Simulation summary

Q: What does HSE06 on r2SCAN geometries give for an In atom (bonded to 5 O; to 6 O without the defect; 2.54 Å from the defect) at an O vacancy holding one H (charge -1; as H on metal; the missing O was bonded to 2 In and 1 Ga; nearest metals Zn at 1.7 Å, In at 2.0 Å, In at 2.5 Å, Zn at 3.0 Å and Ga at 3.5 Å) in amorphous InGaZnO4 (cooled at 270 K/ps) (remark: such values missed their lab check, which had only other elements; a learned potential made the glass; it may ionize in a larger cell; metals trap two of the electrons, and in HSE06 such forms are almost never as stable as charge +1)?
A: The C_Q(¹¹⁵In) is 222 MHz.